Simulation summary

| crystal | case | method | remark | bond-averaged Cl-In ICOHP for added Cl atoms with In coordination number 2 [eV] | ICOBI_avg (Cl–In) for added Cl with 2 Cl–In bonds |
|---|---|---|---|---|---|
| clean InP(110) surface after uptake of 10.9 Cl atoms/nm² | 1.47 nm² cell | r²SCAN+rVV10 | a rebuilt layer, which a real surface needn't reach; from a provisional projection | -3.21 | 0.45 |